Computed values

compound  space group  system  method  result
Sr2Zn2OSe2F2  I4/mmm  cell parameters taken from Ba2Zn2OSe2F2  r²SCAN  lowest zone-center optical phonon frequency (negative if imaginary) -46.56 cm-1; average ε∞ 4.663; static refractive index n(0) averaged over directions 2.159; optical anisotropy Δn (ne − no) -0.223
1T-ZrTe2  P-3m1  +3% uniaxial strain along [1-100]  LDA  lowest zone-center optical phonon frequency (negative if imaginary) 103.2 cm-1
PbSn3Se4  Cmmm  -  GGA-PBEsol  lowest zone-center optical phonon frequency (negative if imaginary) -29.13 cm-1
MgLa2SiO6  I4/m  +2.4% (001) biaxial strain, out-of-plane dimension fixed  GGA-PBEsol  lowest zone-center optical phonon frequency (negative if imaginary) -79.38 cm-1; average ε∞ 4.736; static refractive index n(0) averaged over directions 2.176; optical anisotropy Δn (ne − no) 0.038
Ag2AuTlTiO4  P-42m  -  r²SCAN  lowest zone-center optical phonon frequency (negative if imaginary) -111.8 cm-1
BaTa2O6  P-31m  -  r²SCAN  lowest zone-center optical phonon frequency (negative if imaginary) 26.68 cm-1; Tr(κL)/3 at 300 K 3.833 W/m-K; lattice thermal conductivity perpendicular to the c axis at 300 K 4.675 W/m-K; lattice thermal conductivity in the c direction at 300 K 2.148 W/m-K; Tr(κL)/3 at 300 K with zero isotopic mass variance 3.837 W/m-K
ordered Ba0.5Sr0.5Te  R-3m  +3% uniaxial strain parallel to [11-20]  MACE-MPA-0 (machine-learned potential)  lowest zone-center optical phonon frequency (negative if imaginary) 73.36 cm-1
HgTe  P63/mmc  -  GGA-PBEsol  lowest zone-center optical phonon frequency (negative if imaginary) 47.76 cm-1
PtPd3  Pm-3m  cell parameters taken from PtNi3  LDA  lowest zone-center optical phonon frequency (negative if imaginary) 231.8 cm-1
Cs2CaS2  Ibam  -  PET-OMAD-S (machine-learned potential)  lowest zone-center optical phonon frequency (negative if imaginary) 26.83 cm-1
LaPtI  P-3m1  +2.25% (0001) biaxial strain, out-of-plane dimension fixed  MACE-MPA-0+D3(BJ) (machine-learned potential)  lowest zone-center optical phonon frequency (negative if imaginary) 32.30 cm-1
NaO2Cl  C2/c  -0.5% uniaxial strain parallel to [001]  GGA-PBEsol  lowest zone-center optical phonon frequency (negative if imaginary) 67.18 cm-1; average ε∞ 2.685; static refractive index n(0) averaged over directions 1.639
ordered In0.5Al0.5P0.25As0.75  Cm  cell parameters taken from Ga2Al2PAs3  r²SCAN  lowest zone-center optical phonon frequency (negative if imaginary) 26.45 cm-1; average ε∞ 8.805; static refractive index n(0) averaged over directions 2.967
CNH6F  R3m  +1.5% (0001) biaxial strain, out-of-plane dimension fixed  rVV10  lowest zone-center optical phonon frequency (negative if imaginary) 132.0 cm-1
Sr2CaPbTe4  P2/m  +1% uniaxial strain along [001]  HSE  lowest zone-center optical phonon frequency (negative if imaginary) 41.11 cm-1
ordered Cd0.8Hg0.2S0.2Se0.8  R3m  -  Stillinger-Weber (force field)  lowest zone-center optical phonon frequency (negative if imaginary) 36.72 cm-1